Calculated properties

With a mean-field microkinetic model on r²SCAN+rVV10//rev-vdW-DF2 (worse than guessing on published processes), we obtain for three-step thermal ALD of Mo on the Mo(110) surface with sequential Mo(C6H6)(CO)3, CH3CH2I and H2 exposures (doses: 10 Pa for 2 s then 100 Pa for 10 s then 100 Pa for 10 s, with 5 s purges) (remark: this model missed its lab check; the model has no sink for the precursor's carbon, so any that stays limits growth; no growth of Mo, with solid MoC favoured; that may be false, as this functional puts deposition too far uphill; the lack of growth may be false, as a ligand can't leave in the model) a net Mo gain per ALD cycle at a substrate temperature of 100 °C of 0.00 atoms/nm² and a net Mo gain per ALD cycle at a substrate temperature of 200 °C of 0.00 atoms/nm².
With a mean-field microkinetic model on r²SCAN+rVV10//rev-vdW-DF2 (worse than guessing on published processes), we obtain for thermal ALD of MoSi2 on the Si-terminated (112) face of MoSi2 in its tetragonal structure (MoF5 pulse then SiH4 pulse) (doses: 10 Pa for 2 s then 100 Pa for 10 s, with 5 s purges) (remark: this model missed its lab check; growth from the precursor alone may be false; saturation is unsure, as dense layers rebuild the surface; unlimited, CVD-like growth from an endless supply of gas, off the film's composition; the outcome rests on a by-product's vapour pressure, which is very unsure) a net Mo gain per ALD cycle at a substrate temperature of 200 °C of 11 atoms/nm² and a net Si gain per ALD cycle at a substrate temperature of 200 °C of 0.0062 atoms/nm².
With a mean-field microkinetic model on rev-vdW-DF2 (worse than guessing on published processes), we obtain for thermal ALD of Mo3Si on Si-terminated Mo3Si(110) from Mo((CH3)3CN)2(N(CH3)2)2, then SiH2Cl2 (doses: 10 Pa for 2 s then 100 Pa for 10 s, with 5 s purges) (remark: this model missed its lab check; growth from the precursor alone may be false; the model has no sink for the precursor's carbon, so any that stays limits growth; some by-products' volatility is assumed; saturation is unsure, as dense layers rebuild the surface; no growth of Mo3Si, with solid Si3N4 favoured; that may be false, as this functional puts deposition too far uphill) a net Mo gain per ALD cycle at a substrate temperature of 100 °C of 0.00 atoms/nm², a net Si gain per ALD cycle at a substrate temperature of 100 °C of 0.00 atoms/nm², a net Mo gain per ALD cycle at a substrate temperature of 200 °C of 0.0086 atoms/nm² and a net Si gain per ALD cycle at a substrate temperature of 200 °C of 0.017 atoms/nm².